Crystal, Case, Theory, Magnetization integrated over the atomic spheres of the Ru at 13.82 fs [Bohr magnetons], Magnetization integrated over the atomic spheres of the Ru at 25.67 fs [Bohr magnetons], Magnetization integrated over the atomic spheres of the Ru at 41.13 fs [Bohr magnetons], Magnetization integrated over the atomic spheres of the Ru at 58.47 fs [Bohr magnetons], Magnetization integrated over the atomic spheres of the Ru at 76.47 fs [Bohr magnetons], Magnetization integrated over the atomic spheres of the Ru at 97.47 fs [Bohr magnetons]
"Ru(0001), with a quarter layer of O in hcp hollows (2×2)", "recoil ejection of Ru from the surface, kick along the outward normal to the Ru atom, which has 10 Ru-Ru and 1 Ru-O bonds to the surface and lies 1.14 Å below the highest atom, 1.01 nm² cell at 0 K, one trajectory after a recoil of 9.66 eV", r²SCAN molecular dynamics, 0.00, 2.18, 2.72, 2.86, 2.90, 2.97